Computed values

Al2Gd2O7Sr in I4/mmm, neutral Sr vacancy defect (v_{Sr}), 48-atom cell, from the pure elements by r2SCAN meta-GGA -> E_form 9.41 eV
MgLaSn in P31m, neutral Sn vacancy (next to 3 La and 6 Mg), 27-atom cell by r2SCAN meta-GGA -> mean outward relaxation of the nearest neighbours around the defect -0.136 angstrom, max. displacement of host atoms 0.170 angstrom
Hf6MnZr2 in P-62m by OFR2 -> DOS near EF (about ±0.4 eV) 1.142 states/eV per atom
Al4AsP2Sb in Amm2, neutral As on the Sb site (As_{Sb}), 48-atom cell, from the pure elements by optB88-vdW (remark: doubtful: it includes the strain energy of another functional's geometry) -> E_form -1.16 eV
CSc3(11-20) in R-3m, 6.5 Å film by r2SCAN+rVV10 (remark: doubtful: it includes the strain energy of another functional's geometry) -> surface energy γ 1.66 J m-2
Ni3Sr2(110) in Cmce, 4.5 Å film by mBEEF -> electron work function 1.96 eV
NbO4Y in I41/amd by r2SCAN meta-GGA -> electron effective mass 1.03 mₑ
As4AuBa4Cu3 in Imm2 by DFT (PBEsol) -> calculated E_gap 0.00 eV
BaPdTe in I41md by DFT (PBEsol) (remark: without LO-TO splitting) -> maximum zone-center phonon frequency (no LO-TO splitting) 168 cm-1
N2PW3 in R32 by DFT (PBEsol) -> V/N 11.7 Å³/atom
ordered Mg0.25Hg0.75S in P-4m2 by HSE06 hybrid DFT -> calculated E_gap 1.13 eV
BrCl3Cs2Sn(100) in I4mm, 13.7 Å film by HSE06 hybrid DFT -> calculated Eg^dir 2.617 eV